formula; space group; functional; bulk modulus B [GPa]
CsRbK2Lu4P4O2; Amm2; MACE-MPA-0 (machine-learned potential); 29